1. bare Ir(111), ordered monolayer of the alcohol C4H10O (R-OH → RO* + ½ H2, R = butyl), 3.93 molecules per nm², 1 per cell: optB88-vdW on rev-vdW-DF2 geometries (remark: this kind of calculation missed its lab check; such changes were mostly too negative; noisy by about 0.05 eV) ΔΦ -1.04 eV
2. interstitial B atom beneath the NbSi2(10-12) surface with Si termination, most stable subsurface site at depths of 2.15 to 4.3 Å, 1.0 B per nm²: rev-vdW-DF2 signed vertical distance of B above the clean slab's top atoms -3.60 Å, closest boron–silicon contact distance 2.01 Å, Bader charge on B -1.80 e
3. Nb2O5 glass, reaction Nb-O + HCl → Nb-Cl + H-O of one molecule with one Nb-O bond, for one 1.79 Å Nb–O bond chosen for its low-energy transition state, attacked Nb coordinated by 6 O, leaving O by 2 Nb, Nb–O–Nb angle 144°: PBE0-D3(BJ) on r2SCAN+rVV10 geometries (remark: the same calculation in r2SCAN+rVV10 missed its lab check on reaction energies; a learned potential made the glass; other bonds change too; the search is unsure in glasses with a metal; the molecule falls apart with no barrier; the attacked bond doesn't fully break) ΔrE relative to the infinitely separated molecule and glass, negative if exoergic -0.63 eV
4. monoclinic ZrO2, manganese atom occupying a zirconium lattice site (MnZr), charge +1, spin 2, about C1 symmetry, nucleus: O with 1 Mn at 1.83 Å and 2 Zr at 2.13 to 2.20 Å, 1.83 Å from the atom with the most spin: r2SCAN on HSE06 geometries (remark: in a test radical the isotropic part was over 25% off the all-electron value) isotropic hyperfine interaction with the oxygen-17 nucleus -6.05 MHz, uniaxial hyperfine constant b of the oxygen-17 nucleus (A∥ = a + 2b) -5.86 MHz
5. stibnite Sb2S3 in Pnma, Li on Sb's site, on the 4c site with 6 S neighbours at a mean 2.84 Å: hybrid DFT (HSE06) (remark: a lower state may be missing) (2−/0) charge transition level above the VBM 0.56 eV, (2−/0) charge transition level below the CBM 1.27 eV
6. ZrHfO4 in Pc, pair made of a vacant oxygen site and a lanthanum atom occupying a hafnium lattice site (VO–LaHf), polar orthorhombic phase, Hf and Zr in alternate (001) planes, charge 0, spin 1/2, on the O site with 2 Hf and 1 Zr at a mean 2.11 Å, about C1 symmetry, nucleus: La with 7 O at 2.30 to 2.82 Å, part of the defect, 3.7 Å from the atom with the most spin: hybrid DFT (HSE06) (remark: the isotropic part lacks core polarization) smallest-magnitude principal value of the HFC tensor A(¹³⁹La) 324 MHz, intermediate-magnitude principal value of the ¹³⁹La hyperfine tensor 327 MHz, largest-magnitude principal value of the ¹³⁹La hyperfine tensor 452 MHz
7. amorphous oxide with a metal composition of In:Ga:Zn = 4:1:1, In atom (bonded to 5 O at 2.06 to 2.41 Å), defect-free, melt-quenched sample 5: DFT (r2SCAN) (remark: such values missed their lab check, which had only other elements; a learned potential made the glass; the sign means little, as η is near 1) ¹¹⁵In NQCC (C_Q) 206 MHz, electric-field-gradient (EFG) asymmetry η 0.93
8. I-doped 2H-MoSe2 (P63/mmc) with 1% of Se sites substituted (3.2×10²⁰ cm⁻³), neutral dopants periodically arranged in the layered bulk, cell fixed to the undoped r2SCAN+rVV10 one, spin-orbit interaction omitted: TASK on r2SCAN+rVV10 geometries (remark: not checked against measurements; its carriers are neither clearly free nor bound) doping-induced valence band edge shift (aligned at the host cores) -0.010 eV, unfolded weight at the valence band edge Ev 99 %, percentage contribution of iodine to the valence band maximum (VBM) 0.1 %, exchange splitting of the valence band maximum (minority minus majority spin) 0.017 eV
9. Pca2₁ HfO2 with La on 6.25% and Nb on 6.25% of the cation sites, biaxially strained (0%) (001) film, single Hf28La2Nb2O64 SQS, coherent polarization reversal by exchange of the polar and nonpolar spacer layers: r2SCAN+rVV10 (remark: this method missed its lab check; real films switch at far lower fields) intrinsic coercive field from the maximum slope of the switching path, forward 12.7 MV/cm, theoretical intrinsic coercivity from the steepest slope of the polarization-reversal path, backward 27.5 MV/cm
10. adlayer of OH on Al/Cu-terminated θ-CuAl2(101), A = 1.41 nm²: r2SCAN+rVV10//rev-vdW-DF2 (remark: not checked against measurements; the surface itself rearranges; lies above a mixture of thinner and denser layers in rev-vdW-DF2) ΔEf per adsorbate at 2.1 nm^-2 vs. H2O(g) and H2(g), mean -1.35 eV, ΔEf per adsorbate at 4.3 nm^-2 vs. H2O(g) and H2(g), mean -1.36 eV, ΔEf per adsorbate at 6.4 nm^-2 vs. H2O(g) and H2(g), mean -1.42 eV
11. wurtzite BeO, arsenic interstitial defect (As_i), charge state +3: hybrid DFT (HSE06) shortest As–Be interatomic distance 2.09 Å, k_stretch(As–Be) for the nearest Be 11.4 eV/Å²
12. pre-reaction complex of the gas-phase protolysis MoO2I2 + H2O2 → MoO2(OOH)I + HI, spin-zero state: r2SCAN-D4//ωB97X-D3(BJ) (remark: not checked against measurements) H(298 K) − ΣH(free reactants, 298 K) -34.2 kJ mol⁻¹